[r2SCAN with semicore states] a-InGaZnO4 (cooling rate 270 K/ps), O atom (bonded to 3 In at 2.06 to 2.13 Å), non-defective cell, melt-quench realization 2 (remark: such values missed their lab check; a learned potential made the glass): C_Q (e²qQ/h) of ¹⁷O = 3.54 MHz